Computed values

Zr10RhSnSb4 (I422) by r2SCAN -> calculated band gap 0.00 eV
V3Co9Si4 (Pm-3m) by PBEsol -> bulk modulus 238 GPa
LaYIrO5 (lanthanum yttrium iridium oxide) (Cm) by r2SCAN -> largest atomic moment 0.51 μB, magnetisation 0.00 T
dichromium nitride (Pnnm) by r2SCAN -> energy of formation -0.43 eV/atom; vs expt.: Cr2N (P-31m): formation enthalpy = -114.7 kJ/mol, or -0.3963 eV/atom (298 K)